## Ge/Si(110) heterostructure with an interfacial Ge or Si atom replaced by C, 1.59 x 10^14 cm^-2
HSE06 hybrid DFT results
total energy with the impurity replacing Si in the interior of Si minus that with it at the main interface site: 0.08 eV
energy at the substitutional site in the third Si atomic layer relative to the main interface site: 0.07 eV
energy at the substitutional site in the second Si atomic layer relative to the main interface site: 0.00 eV
total energy with the impurity replacing Ge in the interior of Ge minus that with it at the main interface site: 0.26 eV

## Pmc21 AlInN2(010) [wurtzite (10-10)] on P3221 SiO2(10-10)
r2SCAN+rVV10 with HSE06 band edges results
ΔE$_v$ (AlInN$_2$ relative to SiO$_2$): 2.41 eV
ΔE$_c$ (AlInN$_2$ relative to SiO$_2$): -2.94 eV

## ZrN(001) with a Nb(110) overlayer
r2SCAN+rVV10 results
reversible work per unit area to separate the interface into two free surfaces: 3.17 J/m²
work of adhesion (limited to the metal's work of cohesion): 3.17 J/m²
contact angle: 74 °
interfacial separation: 2.21 Å

## Ta$_3$Sb/AlGaN$_2$(000$\bar{1}$) stack
r2SCAN meta-GGA results
interfacial energy: 0.70 J/m²

## Fm-3m Co2MnGa(100) on Pa-3 PtP2(100)
r2SCAN+rVV10 results
remark: this method failed a lab check: work of separation
work per unit area to separate the interface into two free surfaces: 4.16 J/m²

## R-3m KLaS2(0001) on P-3m1 Ge2Sb2Te5(0001)
r2SCAN+rVV10 results
work per unit area to separate the interface into two free surfaces: 0.23 J/m²
minimum interfacial distance: 3.63 Å
interface dipole: -1.55 eV

## Nb on InP(001)
r2SCAN meta-GGA results
interfacial energy: -0.58 J/m²

## LaAl$_{0.25}$Ga$_{0.75}$O$_3$/SrSn$_{0.75}$Ti$_{0.25}$O$_3$, pseudomorphic on SrTiO$_3$(001)
a dielectric-dependent hybrid + spin-orbit coupling results
remark: this method failed a lab check: barrier for electrons
ΔE$_c$ (SrSn$_{0.75}$Ti$_{0.25}$O$_3$ relative to LaAl$_{0.25}$Ga$_{0.75}$O$_3$): -1.007 eV

## cubic GaN(110) covered by AgGaTe$_2$(101)
r2SCAN+rVV10 results
work per unit area to separate the interface into two free surfaces: 0.70 J/m²
minimum interfacial distance: 1.95 Å
interface dipole: 0.16 eV

## a-Sr$_{0.9}$Si$_{0.1}$O$_{1.1}$/GaN stack
r2SCAN with hybrid band edges results
remark: a learned potential made the glass
ΔE$_v$ (hole barrier): 0.027 eV

## InSb(110)/Ga$_2$AsP(100) [zincblende (110)] heterostructure
r2SCAN+rVV10 with HSE06 band edges results
ΔE$_v$ (InSb relative to Ga$_2$AsP): 0.50 eV
ΔE$_c$ (InSb relative to Ga$_2$AsP): -1.17 eV

## Os$_3$W/a-SiO$_2$ gate stack
r2SCAN with HSE06 band edges results
remark: a learned potential made the glass; doubtful
p-type barrier height: 4.723 eV